Computed values

Formula & System & Method & Mean Born effective charge of Ti [e] & Mean Born effective charge of Hf [e] & Mean Born effective charge of Zr [e] & Mean Born effective charge of O [e] \\
\hline
Pca2₁ Hf₀.₅Zr₀.₅O₂ with 12.5% Ti on the cation sites & film orientation (001), -2% biaxial strain, Hf₁₄Zr₁₄Ti₄O₆₄ simulation cell, one quasi-random structure & r2SCAN+rVV10 & 5.23 & 5.31 & 5.38 & -2.66 \\